Simulation summary

Q: What does r²SCAN, from the elastic constants give for ordered Ba0.5Sr1.5ScGaO5 (space group P1)?
A: The vL (polycrystal) is 6.31 km s⁻¹, the transverse elastic wave velocity vt of the polycrystalline material is 3.49 km s⁻¹ and the Debye temperature (TD) derived from the elastic tensor is 474 K.

Q: What does r²SCAN, from the elastic constants give for Ca3(BO3)2 (space group R-3c)?
A: The vL (polycrystal) is 6.90 km s⁻¹, the transverse elastic wave velocity vt of the polycrystalline material is 3.52 km s⁻¹ and the Debye temperature (TD) derived from the elastic tensor is 502 K.

Task: estimate the r²SCAN+U, from the elastic constants result for ZnNi3O7 (space group R-3).
Answer: vL (polycrystal) 5.96 km s⁻¹, transverse elastic wave velocity vt of the polycrystalline material 3.05 km s⁻¹ and Debye temperature (TD) derived from the elastic tensor 408 K

Task: estimate the r²SCAN, from the elastic constants result for chalcopyrite BeGeP2.
Answer: vL (polycrystal) 7.38 km s⁻¹, transverse elastic wave velocity vt of the polycrystalline material 4.55 km s⁻¹ and Debye temperature (TD) derived from the elastic tensor 573 K

Q: What does r²SCAN, from the elastic constants give for SnGeSi4 (space group P-3m1)?
A: The vL (polycrystal) is 6.42 km s⁻¹, the transverse elastic wave velocity vt of the polycrystalline material is 3.86 km s⁻¹ and the Debye temperature (TD) derived from the elastic tensor is 446 K.

Task: estimate the r²SCAN, from the elastic constants result for MnMgTeO6 (space group P4_2nm).
Answer: vL (polycrystal) 7.96 km s⁻¹, transverse elastic wave velocity vt of the polycrystalline material 4.53 km s⁻¹ and Debye temperature (TD) derived from the elastic tensor 678 K

Task: estimate the r²SCAN+U, from the elastic constants result for CrMgP2O7 (space group P-1).
Answer: vL (polycrystal) 7.64 km s⁻¹, transverse elastic wave velocity vt of the polycrystalline material 4.25 km s⁻¹ and Debye temperature (TD) derived from the elastic tensor 617 K

Q: What does r²SCAN+rVV10, from the elastic constants give for SnZnCs2Te4 (space group C2/c)?
A: The vL (polycrystal) is 2.40 km s⁻¹, the transverse elastic wave velocity vt of the polycrystalline material is 1.19 km s⁻¹ and the Debye temperature (TD) derived from the elastic tensor is 112 K.